Calculated properties

The complex formed by boron replacing carbon and scandium replacing silicon (B_C–Sc_Si) in 4H-SiC (4H polytype, charge -1, spin 1/2, on the hexagonal site of C and the quasi-cubic site of Si, about Cs symmetry, nucleus: Sc with 3 C at 2.11 to 2.15 Å and 1 B at 2.15 Å, part of the defect, 2.15 Å from the atom with the most spin) was studied in HSE06 (remark: transition-metal guests' couplings missed their lab check; the orbital term is left out, and may be large), where its isotropic ⁴⁵Sc hyperfine coupling a equals 231 MHz and its axial ⁴⁵Sc hyperfine coupling b (A∥ = a + 2b) equals 33.0 MHz.
A C atom (bonded to 3 H and C) of gaseous butylamine (BuNH2) (isolated molecule) was studied in CCSD(T) with a fixed core hole on r²SCAN+rVV10 geometries, where its core-level C 1s binding-energy shift (relative to C bonded to 4 H in gaseous CH4) equals -0.27 eV.
Within r²SCAN+rVV10, a cluster of 6 Al atoms on the bare TaC(100) surface (lowest-energy structure lying parallel to the surface) is found to have a shortest Al-Al distance within the cluster of 2.86 Å, a shortest distance to a surface C atom of 2.02 Å, a net Bader charge on the cluster of 3.63 e, a net Hirshfeld spin moment on the cluster of 0.0 μB and an adhesion energy against the free cluster frozen in this shape (positive if bound) of 12.12 eV.
a short-circuited metal-ferroelectric-metal capacitor with (001)-oriented Pca21 ZrO2 and WSi2(110) electrodes (8 cation planes thick, tetragonal WSi2 strained to fit the film, abrupt single-domain model, polarization counted from cubic fluorite) was studied in TASK on r²SCAN+rVV10 geometries (remark: the same calculation in r2SCAN+rVV10 missed its lab check; the electrode is strained by up to 7.2%; includes any change in the interface's bonding), where its change in the electron barrier on polarization switching (pointing away from the electrode minus toward it) equals -1.18 eV.
the product complex of the gas-phase protolysis Rh(Me-amd)(CO)2 + N2H4 → Rh(NH2NH)(CO)2 + HMe-amd (singlet; HMe-amd: N,N'-dimethylacetamidine, Me-amd: N,N'-dimethylacetamidinate) was studied in ωB97X-D3(BJ), where its H-N distance (bond that the reaction forms) equals 1.05 Å and its H-N Mayer bond order (bond that the reaction forms) equals 0.87.
Within r2SCAN, the 11 O atoms (those within 4 Å of the defect) at an O vacancy (charge +2; the missing O was bonded to 1 In and 3 Zn; nearest metals Zn at 2.2 Å, In at 2.3 Å, Zn at 2.3 Å, Zn at 2.9 Å and Zn at 3.7 Å) in a-In–Ga–Zn–O with cation ratio In:Ga:Zn = 5:1:6 (remark: not checked against measurements; a learned potential made the glass; includes a lasting rearrangement of the glass; without the cell's charged background, about 0.2 eV higher per unit of positive charge) is found to have a mean initial-state O 1s binding-energy shift (relative to the same atoms without the defect) of 0.38 eV.
Within r2SCAN, Be on Ga's site next to Fe on Ga's site in β-Ga2O3 in C2/m (charge +1, at a 4-fold site of Ga and a 6-fold site of Ga, C1 symmetry, local vibrational mode: the 2nd highest of 2) (remark: may lie within the host's longitudinal optical band) is found to have a share of the mode's kinetic energy (on the defect's Be) of 0.58, a share of the mode's kinetic energy (on an O 1.57 Å from the defect's Be, the higher in share of 2 such) of 0.09, a share of the mode's kinetic energy (on an O 1.61 Å from the defect's Be) of 0.09 and a share of the mode's kinetic energy (on an O 1.57 Å from the defect's Be, the lower in share of 2 such) of 0.07.
HBr-dosed m-WO3(001), initially clean, at an uptake of 1.8 HBr nm⁻² (cell area 1.08 nm²) was studied in r²SCAN+rVV10, where its highest occupied level of the slab's upper half (relative to vacuum) equals -7.19 eV and its lowest unoccupied level of the slab's upper half (relative to vacuum) equals -6.33 eV.
O_i defect in amorphous Ga-Zn oxide, cation ratio Ga:Zn = 2:1 (peroxide site (stable at charge 0), O(1) coordinated by Ga 1.96 Å, Zn 2.02 Å, O(2) by Zn 1.98 Å, Ga 1.98 Å) was studied in HSE06 (remark: a learned potential made the glass; not checked against measurements, and a related check on crystals missed; a single hole may be bound too weakly; one site in one model; includes a lasting rearrangement of the glass), where its effective correlation energy U equals -1.00 eV.
Within DD-PBE0 on HSE06 geometries, W on Hf's site next to interstitial O in HfZrO4 in Pc (polar orthorhombic phase, Hf and Zr in alternate (001) planes, charge -1, spin 1/2, about C1 symmetry) is found to have a net spin on all the Hf atoms of 0.01 electrons, a net spin on all the O atoms of 0.20 electrons, a net spin on all the W atoms of 0.76 electrons and a net spin on all the Zr atoms of 0.03 electrons.
Within r2SCAN, the recoil ejection of MoH from the surface of surface obtained by adding 21.5 H atoms per nm² to bare Mo(110) (MoH incl. shared ligands, outward surface-normal kick, 10 Mo-Mo, 3 Mo-H, 1 H-Mo surface bonds, Mo 1.17 Å below the top atom, 0.84 nm² cell, 0 K) is found to have a mean Bader charge of the H bonded to it (before the kick) of -0.30 e and a mean Bader charge of the Mo bonded to it (before the kick) of 0.27 e.
Within PBEsol, the band of the wag of BH2 bonded to two Ge (one mode per cell) at the reacting site after the step B2H6(g) → BH3* + BH3(g) (at the two atoms of one dimer (bare Ge and bare Ge)) on Ge(001)-2×1 with adsorbed H on all spectator sites (simulation cell of 2.6 nm²) (remark: the product may have lower forms) is found to have a harmonic wavenumber of 701 cm-1.
Within LAK on r²SCAN geometries, an O atom (bonded to 1 In and 2 Ga at 1.78 to 2.25 Å) in amorphous indium gallium oxide with an atomic In:Ga ratio of 1:2 (quenched, defect-free, sample ID 4) (remark: such values missed their lab check; a learned potential made the glass) is found to have a quadrupole coupling C_Q of ¹⁷O of 4.39 MHz.
Within r²SCAN+rVV10 on r²SCAN geometries, one impact of a neutral 5 eV O atom on restructured a-Si3N4 with NH2 and NH (incidence along the surface normal, lateral distance 1.12 Å to the N atom 4.2 Å below the top and 0.41 Å to the Si atom 5.2 Å below the top, slab temperature 0 K, at peak projectile force) (remark: not checked against measurements; one trajectory, not a mean; a learned potential made the glass) is found to have a potential energy (relative to the slab at rest and the projectile far away) of 0.76 eV.
Within r²SCAN+rVV10, a single Ti atom adsorbed at the B step edge (triangular microfacet) of Pt(111) (remark: the adatom is metastable, as it's lower once it enters or rearranges the surface; the slab's magnetism may be an artefact) is found to have an energy at the step's foot relative to the terrace of -0.859 eV.
Within r²SCAN+rVV10, the reaction Si-C + HBr → Si-Br + H-C of one molecule with one Si-C bond in amorphous SiOCN network in which 11% of the atoms are hydrogen (simulation cell Si40O40N18C10H14) (before the molecule arrives at one representative 1.84 Å Si–C bond, attacked Si coordinated by 1 O and 3 C, leaving C by 2 H and 2 Si at 105°, 109° and 114° to that bond) (remark: the glass is a bond-switching model) is found to have a Bader charge of the attacked Si of 2.88 e and a Bader charge of the leaving C of -1.48 e.
Within r²SCAN ΔSCF on r²SCAN+rVV10 geometries, a C atom (in C10H14InO4; bonded to O and 2 C; one of 4 alike) of the adsorbed product of the step O-H* + In(acac)3 → O-In(acac)2* + Hacac on hydroxylated wurtzite ZnO(0001) (5.6 bridging OH/nm²) (surface coverage 0.92 nm⁻²) (remark: its lab check passed, but had no case like this; the slab has an unscreened polarization field; the slab's own field lowers the top's lines by roughly 0.2 eV against the substrate's; the product may have lower forms; less sure, as electrons probably drifted into a level that the hole pulls down) is found to have a core-level C 1s binding energy (from the vacuum level of the adsorbate-free surface, calibrated to one measured line) of 290.56 eV.
Within HISS, the complex formed by a single vacancy and hydrogen in an interstitial position (V_C–H_i) in cubic diamond (C) (total spin moment of 1 μB in the 0 charge state and 2 μB in the -1 charge state) (remark: may be a broken-symmetry spin state; such values missed their lab check) is found to have a vertical emission energy if radiative (electron capture at charge 0) of 3.01 eV, a vertical photoionization energy (electron release from charge -1) of 3.28 eV, a vertical emission energy if radiative (hole capture at charge -1) of 2.74 eV and a vertical photoionization energy (hole release from charge 0) of 3.01 eV.
self-trapped holes (a peroxide at charge +2) in amorphous In-Ga-Zn oxide (In:Ga:Zn = 2:3:1) (on atoms within a few Å of an O site at the top of the valence band, originally bonded to Ga at 1.90 Å, Zn at 1.96 Å, In at 2.09 Å) was studied in HSE06 (remark: a learned potential made the glass; not checked against measurements, and a related check on crystals missed; one site in one model), where its transition level below conduction band (+2/0) equals 1.57 eV and its transition level above valence band (+2/0) equals 1.26 eV.
Within r²SCAN on HSE06 geometries, the complex formed by boron replacing aluminum and beryllium replacing aluminum (B_Al–Be_Al) in wurtzite AlN (charge 0, spin 1/2, about C1 symmetry, nucleus: Be with 3 N at 1.70 to 1.71 Å, part of the defect, 2.74 Å from the atom with the most spin) is found to have an isotropic ⁹Be hyperfine coupling a of 1.44 MHz, an axial ⁹Be hyperfine coupling b (A∥ = a + 2b) of -0.48 MHz, a quadrupole coupling eQVzz/h of ⁹Be of 2.05 MHz and a net spin on the atom (in its Voronoi cell) of 0.005 electrons.
Within LAK on r²SCAN geometries, a Ga atom (bonded to 5 O; 3.28 Å from the defect) at an O vacancy holding one H (charge -1; as H on metal; the missing O was bonded to 1 In, 2 Ga and 1 Zn; nearest metals Ga at 1.7 Å, Zn at 2.1 Å, In at 2.3 Å, Ga at 2.6 Å and Ga at 3.4 Å) in a-In–Ga–Zn–O with cation ratio In:Ga:Zn = 1:4:1 (remark: such values missed their lab check; a learned potential made the glass; metals trap two of the electrons, and in HSE06 such forms are almost never as stable as charge +1; includes a lasting rearrangement of the glass) is found to have a quadrupole coupling C_Q of ⁷¹Ga of 16.3 MHz.
the aqueous oxidation of the Si-H bond of Si(SiH3)2F-H (a cluster model of silicon) by peracetic acid with HF (3 further explicit waters, etchant at 1 mol/L, its parts already together, multistep oxidation) was studied in ωB97M-V/C-PCM//B3LYP-D4 (remark: this method missed its lab check), where its Gibbs energy of the reactant complex relative to the separated reactants (25 °C) equals 23.9 kJ/mol, its Gibbs energy of the intermediate relative to the separated reactants (adduct, 25 °C) equals 45.7 kJ/mol, its Gibbs energy of the second transition state relative to the separated reactants (H-O forms, Si-H breaks, O-O breaks and 2 H transfers, 25 °C) equals 107.9 kJ/mol and its Gibbs energy of the product complex relative to the separated reactants (25 °C) equals -421.1 kJ/mol.
Within r²SCAN+rVV10 with HSE06 band edges, molybdenum in an interstitial position (Mo_i) in Al2SbAs in P-4m2 (ordered phase of the alloy) (remark: a lower state may be missing; spin-orbit coupling matters here, and is left out; less sure for a partly filled d or f shell; a charge may not be stable) is found to have a transition level above valence band (+2/+1) of 0.23 eV and a transition level below conduction band (+2/+1) of 1.10 eV.
the reaction SiHI2* → SiI2* + H* on Si-terminated Mo3Si(110) precovered with 14.8 F per nm² (1.35 nm² cell) was studied in r²SCAN+rVV10//rev-vdW-DF2 (remark: the same calculation in rev-vdW-DF2 missed its lab check on clean surfaces' barriers; the surface itself rearranges; the layer rearranges into a lower form than its reference; the layer has a lower arrangement that the search missed; the layer rearranges into a higher form than its reference, and a lower one may exist; may include a further rebuilding of the surface), where its reverse activation barrier from the separately adsorbed products equals 0.69 eV.
Within r2SCAN, Cd-doped Ge (Fd-3m, 3.12 at.% substitutional Cd, 1.4×10²¹ cm⁻³) (neutral dopants in a periodic supercell, undoped r2SCAN lattice parameters, without SOC, CBM taken at L) (remark: the same calculation in HSE06 missed its lab check) is found to have a rise of the absorption edge (undoped host with as many holes in jellium) of 1.296 eV, an optical effective mass (undoped host with as many holes in jellium) of 0.363 m_e and a unscreened plasma energy (undoped host with as many holes in jellium) of 3.22 eV.
Within BEEF-vdW on rescaled rev-vdW-DF2 geometries, in-diffusion of P at Mo/Si-terminated tetragonal MoSi2(110) (1.9 P nm⁻², incorporation from the most stable surface site into the most stable subsurface site (2.15–4.3 Å deep)) (remark: not checked against measurements; a lower route may have been missed; the saddle leads to a state with a displaced host atom) is found to have an overall barrier (without zero-point energy) of 7.08 eV.
Within optB88-vdW//rev-vdW-DF2, the reaction CO* → C* + O* on Si-terminated NiSi2(111) precovered with 15.6 Si per nm² (1.15 nm² cell) (remark: the same calculation in rev-vdW-DF2 missed its lab check on clean surfaces' barriers; the barrier may be too high, as the path starts above the reactants' lowest state; the surface itself rearranges) is found to have an activation barrier from the adsorbed reactant of 0.80 eV and an energy of the transition state relative to the gas-phase reactant of 0.66 eV.
the aqueous cleavage of the Si-Si bond of SiH2(NH2)-SiH3 (a cluster model of silicon-rich nitride) by water (microsolvated by 3 additional waters, in pure water, associative channel, not the lowest located) was studied in ωB97M-V/SMD//B3LYP-D4 (remark: this method missed its lab check), where its Gibbs energy barrier at 25 °C (largest rise from the reactants or any minimum reached first) equals 72.0 kJ/mol.
Within HSE06 on r²SCAN geometries, Zn2SnO4 (P4122) doped to 1.5×10²¹ cm⁻³ with Ta on the Sn sublattice (12.5% of sites) (neutral dopants arranged periodically, fixed undoped r2SCAN cell, without spin-orbit interaction) (remark: this method missed its lab check) is found to have a rise of the absorption edge (undoped host with as many electrons in rigid bands) of 1.384 eV, an optical effective mass (undoped host with as many electrons in rigid bands) of 0.454 m_e and a unscreened plasma energy (undoped host with as many electrons in rigid bands) of 2.17 eV.
Within r²SCAN ΔSCF on HSE06 geometries, an O atom (bonded to 3 Hf at 1.96 to 2.07 Å; 1.5 Å from the defect's centre; 2.2 Å into the amorphous HfO2 from the SiO2/HfO2 interface nearest the channel's upper face) at an O vacancy (charge +2; 1.6 Å into the amorphous HfO2 from the SiO2/HfO2 interface nearest the channel's upper face) in a stack of HfO2/SiO2 gate stack on Si(001) (remark: atoms' shifts narrowly missed their lab check; one small model of the interface; includes a wider rearrangement of the stack; atoms move off their sites; the defect has rebonded away from its first site; a final state kept from drawing electrons into an empty level; includes this model's interface dipole; not converged with the cell's size) is found to have a core-level O 1s binding-energy shift (relative to the mean line inside the amorphous SiO2 on the channel's upper face without the defect) of -0.97 eV.
the dissociation of adsorbed TiCl4 into adsorbed TiCl3 and Cl on the Si-terminated C54-TiSi2(111) surface precovered with 3.7 N(CH3)2/nm² (A = 1.36 nm²) was studied in RPBE//rev-vdW-DF2 (remark: the surface itself rearranges; the layer rearranges into a higher form than its reference, and a lower one may exist), where its activation barrier from the adsorbed reactant equals 2.70 eV and its energy of the transition state relative to the gas-phase reactant equals 2.66 eV.
gaseous GaMe2(NEtMe) (name: (ethylmethylamido)dimethylgallium) was studied in CCSD(T)//ωB97X-D3(BJ) (remark: not checked against measurements), where its adiabatic ionization energy equals 7.48 eV.